* orthorhombic Ga$_2$Al$_6$P$_6$S$_3$(010) surface (#36): DFT (r2SCAN) γ$_{surf}$ 0.74 J/m2
* Ga2Ti2O7 (I4/m), (130) surface: DFT (r2SCAN) γ$_{surf}$ 1.05 J/m2
* La2MnHfO6 (P21/c), (112) surface: r2SCAN+U γ$_{surf}$ 1.17 J/m2
* hexagonal TmGeO(10$\bar{1}$2) surface (#186): DFT (r2SCAN) (remark: may be polar) γ$_{surf}$ 1.22 J/m2
* hexagonal YZnSn(10$\bar{1}$2) surface (#194): DFT (r2SCAN) γ$_{surf}$ 1.26 J/m2
* cubic CaNi$_3$B(111) surface (#221): DFT (r2SCAN) γ$_{surf}$ 1.34 J/m2
* orthorhombic Ba$_2$CeS$_4$(101) surface (#55): r2SCAN+rVV10 γ$_{surf}$ 0.68 J/m2
* Pd2RhSe4 (R-3m), (0001) surface: r2SCAN+rVV10 γ$_{surf}$ 0.40 J/m2
* hexagonal ordered Zr$_{0.25}$Ti$_{0.75}$(11$\bar{2}$1) surface (#191): DFT (r2SCAN) γ$_{surf}$ 1.93 J/m2
* rhombohedral Ag$_3$Au$_5$S$_4$(10$\bar{1}$1) surface (#166): DFT (r2SCAN) γ$_{surf}$ 0.38 J/m2
* HfZr2N4 (C2/m), (20-3) surface: DFT (r2SCAN) γ$_{surf}$ 1.63 J/m2
* orthorhombic Ca$_5$Sm$_2$Rh(001) surface (#63): DFT-PBEsol γ$_{surf}$ 0.62 J/m2